DFT results

r2SCAN ΔSCF on r2SCAN+rVV10 geometries gives a surface Hf atom (bonded to 6 O, and to O of the adsorbate; 1.1 Å below the adsorbate-free surface's top heavy atom) beside intact adsorbed iPrOH on hydroxylated monoclinic HfO2(001) surface (7.6 bridging OH/nm²) (surface concentration Γ = 0.95 nm⁻²) (remark: its lab check passed, but had no case like this; its calibration, in a metal, may not carry over; less sure for a transition metal in a compound) a BE(Hf 4f7/2) relative to E_vac of the surface prior to adsorption (single-line experimental calibration) of 21.44 eV.